With DFT-PBEsol, we obtain for SrLa2InN (space group P4/mmm) a ΔH_f of -0.81 eV atom⁻¹.